First-principles data

Ru [P63/mmc], Cu-B pair (Cu on Ru's site and interstitial B), 96-site supercell; PBEsol on rescaled r2SCAN geometries (remark: not checked against measurements; only an order of magnitude, with no vibrational entropy); log10 of the equilibrium pairing constant (the pairs' concentration over the product of the lone atoms', all per host atom, in dilute solution at 100 °C) 4.1; log10 of the equilibrium pairing constant (the pairs' concentration over the product of the lone atoms', all per host atom, in dilute solution at 400 °C) 2.7
Mo [#229], Ru_Mo–Ru_Mo defect pair, 108 atoms in the defect-free supercell; r2SCAN meta-GGA (remark: not checked against measurements; only an order of magnitude, with no vibrational entropy); log10 of the equilibrium pairing constant (the pairs' concentration over the product of the lone atoms', all per host atom, in dilute solution at 100 °C) 2.3; log10 of the equilibrium pairing constant (the pairs' concentration over the product of the lone atoms', all per host atom, in dilute solution at 400 °C) 1.6